| compound | system | method | remark | result |
|---|---|---|---|---|
| In2O3 with an amorphous structure | In atom (bonded to 5 O at 2.09 to 2.21 Å), defect-free, quenched sample 6 | LAK on r²SCAN geometries | such values missed their lab check, which had only other elements; a learned potential made the glass | quadrupole coupling C_Q of ¹¹⁵In 316 MHz |
| amorphous In-Ga mixed oxide with a molar In-to-Ga ratio of 2:1 | In atom (bonded to 5 O; to 6 O without the defect; 2.99 Å from the defect) at interstitial H (charge -1; as H on metal; nearest metals Ga at 1.6 Å, In at 2.5 Å, In at 2.8 Å, In at 3.0 Å and Ga at 3.2 Å) | HSE06 on r²SCAN geometries | such values missed their lab check, which had only other elements; a learned potential made the glass; usually not the lowest form at this charge | quadrupole coupling C_Q of ¹¹⁵In 224 MHz |
| amorphous InGaZnO4 of low density (4.75 g/cm³) | In atom (with a share of the trapped electrons; neighbours O at 2.14, 2.16 and 2.18 Å; nearest metal In at 2.96 Å; 3.56 Å from the defect) at interstitial H (charge -1; as a hydroxyl; nearest metals In at 2.5 Å, Zn at 2.7 Å, Zn at 2.7 Å, In at 3.6 Å and Ga at 3.6 Å) | HSE06 on r²SCAN geometries | such values missed their lab check, which had only other elements; a learned potential made the glass; metals trap two of the electrons, and in HSE06 such forms are almost never as stable as charge +1 | quadrupole coupling C_Q of ¹¹⁵In -216 MHz; field-gradient asymmetry η 0.70 |
| amorphous In-Ga mixed oxide with a molar In-to-Ga ratio of 1:1 | In atom (bonded to 4 O at 2.03 to 2.20 Å), defect-free, quenched sample 6 | r²SCAN with semicore states | such values missed their lab check, which had only other elements; a learned potential made the glass; the sign means little, as η is near 1 | quadrupole coupling C_Q of ¹¹⁵In 217 MHz |
| amorphous In-Ga-Zn-O (In:Ga:Zn = 10:1:1) | In atom (bonded to 5 O; to 4 O without the defect; 2.48 Å from the defect) at interstitial H (charge -1; as a hydroxyl; nearest metals In at 2.4 Å, In at 2.5 Å, In at 2.7 Å, In at 2.9 Å and Ga at 3.2 Å) | DFT-r2SCAN | such values missed their lab check, which had only other elements; a learned potential made the glass; it may ionize in a larger cell; metals trap two of the electrons, and in HSE06 such forms are almost never as stable as charge +1; includes a lasting rearrangement of the glass | quadrupole coupling C_Q of ¹¹⁵In -125 MHz; field-gradient asymmetry η 0.76 |
| amorphous In-Zn mixed oxide with a molar In-to-Zn ratio of 2:1 | In atom (bonded to 4 O; 3.71 Å from the defect) at an O vacancy (charge 0; the missing O was bonded to 4 In; nearest metals In at 1.7 Å, In at 2.4 Å, In at 2.5 Å, In at 2.8 Å and Zn at 3.7 Å) | HSE06 on r²SCAN geometries | such values missed their lab check, which had only other elements; a learned potential made the glass; includes a lasting rearrangement of the glass | quadrupole coupling C_Q of ¹¹⁵In 380 MHz |
| amorphous In-Zn mixed oxide with a molar In-to-Zn ratio of 5:1 | In atom (bonded to 5 O; to 6 O without the defect; 2.21 Å from the defect) at an O vacancy (charge 0; the missing O was bonded to 2 In and 2 Zn; nearest metals In at 1.6 Å, Zn at 1.9 Å, In at 2.2 Å, Zn at 2.7 Å and In at 3.8 Å) | DFT-r2SCAN | such values missed their lab check, which had only other elements; a learned potential made the glass; it may ionize in a larger cell; the sign means little, as η is near 1 | quadrupole coupling C_Q of ¹¹⁵In 222 MHz; field-gradient asymmetry η 0.97 |
| amorphous In-Ga-Zn oxide (In:Ga:Zn = 2:3:1) | In atom (bonded to 6 O; 3.62 Å from the defect) at interstitial H (charge -1; as a hydroxyl; nearest metals Zn at 2.4 Å, Ga at 2.6 Å, In at 2.7 Å, In at 2.8 Å and Ga at 3.0 Å) | DFT-r2SCAN | such values missed their lab check, which had only other elements; a learned potential made the glass; it may ionize in a larger cell; metals trap two of the electrons, and in HSE06 such forms are almost never as stable as charge +1 | quadrupole coupling C_Q of ¹¹⁵In -240 MHz; field-gradient asymmetry η 0.39 |
| amorphous In-Ga-Zn-O (In:Ga:Zn = 3:1:1) | In atom (bonded to 5 O; to 6 O without the defect; 2.50 Å from the defect) at an O vacancy (charge +2; the missing O was bonded to 2 In, 1 Ga and 1 Zn; nearest metals Zn at 2.3 Å, In at 2.5 Å, In at 2.7 Å, Ga at 2.9 Å and In at 3.1 Å) | DFT-r2SCAN | such values missed their lab check, which had only other elements; a learned potential made the glass | quadrupole coupling C_Q of ¹¹⁵In 267 MHz; field-gradient asymmetry η 0.88 |
| amorphous In-Zn mixed oxide with a molar In-to-Zn ratio of 1:2 | In atom (bonded to 6 O; 2.64 Å from the defect) at interstitial H (charge +1; as a hydroxyl; nearest metals Zn at 2.3 Å, Zn at 2.5 Å, Zn at 2.5 Å, In at 2.6 Å and Zn at 2.7 Å) | LAK on r²SCAN geometries | such values missed their lab check, which had only other elements; a learned potential made the glass | quadrupole coupling C_Q of ¹¹⁵In -316 MHz |
| amorphous In-Ga-Zn-O (In:Ga:Zn = 3:2:1) | In atom (bonded to 5 O at 2.10 to 2.25 Å), defect-free, quenched sample 7 | LAK on r²SCAN geometries | such values missed their lab check, which had only other elements; a learned potential made the glass | quadrupole coupling C_Q of ¹¹⁵In 243 MHz |
| amorphous In-Ga mixed oxide with a molar In-to-Ga ratio of 3:1 | In atom (bonded to 5 O at 2.06 to 2.23 Å), defect-free, quenched sample 6 | LAK on r²SCAN geometries | such values missed their lab check, which had only other elements; a learned potential made the glass | quadrupole coupling C_Q of ¹¹⁵In -242 MHz |
| amorphous In-Ga-Zn-O (In:Ga:Zn = 5:1:3) | In atom (with a share of the trapped electrons; neighbours O at 2.20, 2.22, 2.23 and 2.25 Å; nearest metal In at 2.91 Å; 1.82 Å from the defect) at an O vacancy with one H 2.5 Å away (charge -1; as H on metal; the missing O was bonded to 2 In, 1 Ga and 1 Zn; the metals nearest to the vacant site are In at 1.8 Å, In at 1.9 Å, In at 2.7 Å, In at 3.3 Å and Ga at 3.6 Å) | HSE06 on r²SCAN geometries | such values missed their lab check, which had only other elements; a learned potential made the glass; it may ionize in a larger cell; metals trap two of the electrons, and in HSE06 such forms are almost never as stable as charge +1 | quadrupole coupling C_Q of ¹¹⁵In 250 MHz; field-gradient asymmetry η 0.69 |
| amorphous In-Ga mixed oxide with a molar In-to-Ga ratio of 1:2 | In atom (bonded to 5 O; 3.51 Å from the defect) at an O vacancy holding one H (charge -1; as H on metal; the missing O was bonded to 2 In and 1 Ga; nearest metals In at 1.9 Å, In at 1.9 Å, Ga at 1.9 Å, In at 3.3 Å and Ga at 3.5 Å) | DFT-r2SCAN | such values missed their lab check, which had only other elements; a learned potential made the glass; metals trap two of the electrons, and in HSE06 such forms are almost never as stable as charge +1 | quadrupole coupling C_Q of ¹¹⁵In -64 MHz; field-gradient asymmetry η 0.43 |
| amorphous In-Zn mixed oxide with a molar In-to-Zn ratio of 1:5 | In atom (bonded to 5 O; 2.83 Å from the defect) at an O vacancy holding two H (charge 0; as two H on metals; the missing O was bonded to 2 In and 2 Zn; nearest metals Zn at 2.1 Å, Zn at 2.1 Å, In at 2.2 Å, In at 2.8 Å and Zn at 3.2 Å) | HSE06 on r²SCAN geometries | such values missed their lab check, which had only other elements; a learned potential made the glass | quadrupole coupling C_Q of ¹¹⁵In 263 MHz |